Simulation summary

| formula | system | theory | result |
|---|---|---|---|
| α-quartz SiO2(10-10) surface with 7.6 vicinal Si-OH groups per nm² | etch step (*O)3SiF + HF(g) → (*O)2SiF2 + *OH (HF breaking the Si-O back bond), 1.31 nm² cell | r²SCAN+rVV10 | Si-F distance at the transition state (a bond that the reaction forms) 2.06 Å; O-H distance at the transition state (a bond that the reaction forms) 1.11 Å; scissile F–H bond length in the transition structure 1.27 Å; scissile Si–O bond length in the transition structure 1.78 Å; ν_imag(TS) (lower bound) 462 1/cm |
| β-Si3N4(0001) with F and NH coverages of 6.0 and 6.0 nm⁻² | etch step (*N)2(*NH)SiF + COF2(g) → (*N)2SiF2 + *NH(COF) (COF2 breaking the Si-N back bond (to *NH)), 1.50 nm² cell | r²SCAN+rVV10 | Si-F distance at the transition state (a bond that the reaction forms) 1.98 Å; N-C distance at the transition state (a bond that the reaction forms) 1.71 Å; scissile F–C bond length in the transition structure 1.64 Å; scissile Si–N bond length in the transition structure 1.86 Å; ν_imag(TS) (lower bound) 299 1/cm |